amorphous SiO2 surface with 1.4 free OH/nm², etch step (*O)3Si(OH) + HF(g) + H2O(g) → (*O)2SiF(OH) + *OH + H2O(g) (HF breaking the Si-O back bond, with H2O as the proton's relay), Si center with Si-O distances of 1.62, 1.63, 1.65 and 1.66 Å before reaction, 1.66 Å bond cleaved, 1.45 nm² simulation cell by r²SCAN+rVV10 (remark: one patch of a glass that a learned potential made; one site of one small amorphous model; other bonds change too; the surface is metastable, as it has a lower form) -> highest occupied level of the slab (after the step, with any gaseous product gone, relative to vacuum) -7.47 eV, lowest unoccupied level of the slab (after the step, with any gaseous product gone, relative to vacuum) -1.73 eV, change in the cell's outward dipole (after the step, with any gaseous product gone, from the surface before the step) 0.10 e Å
amorphous In-Ga-Zn oxide (In:Ga:Zn = 1:1:4), In atom (bonded to 6 O; 3.32 Å from the defect) at interstitial H (charge -1; as H on metal; nearest metals Ga at 1.5 Å, In at 2.3 Å, Zn at 2.5 Å, Zn at 2.5 Å and Zn at 3.1 Å) by r2SCAN meta-GGA (remark: not checked against measurements; a learned potential made the glass; usually not the lowest form at this charge; includes a lasting rearrangement of the glass; without the cell's charged background, about 0.2 eV higher per unit of positive charge; with the core hole its sign may differ) -> initial-state In 1s binding-energy shift (relative to its element's mean in the defect-free film) 0.16 eV, initial-state In 1s binding-energy shift (relative to the same atom without the defect) 0.28 eV